| Crystal | Space group | Case | Theory | Result |
|---|---|---|---|---|
| orthorhombic Ba2TmInSe5 | No. 36 | (010) facet, Se-terminated, with InSe beneath | r2SCAN+rVV10 | displacement of surface selenium atoms away from the middle of the slab -0.02 Å |
| cubic Ca6HfO8 | No. 225 | (210) facet, O-terminated, with Ca4O2 beneath, from the bulk band edges | r2SCAN meta-GGA | EA 0.01 eV |
| rhombohedral CeCu2Cl6 | No. 146 | - | r2SCAN+rVV10 | formation energy per atom -1.56 eV/atom |
| AgGaP2Se6 | P-31c | F on Se's site, in the growth that favours it most | r2SCAN+rVV10 with HSE06 band edges | defect formation energy at the valence band maximum (q = +1) 0.35 eV; defect formation energy at the valence band maximum (q = 0) 1.47 eV; defect formation energy at the valence band maximum (q = -1) 1.80 eV |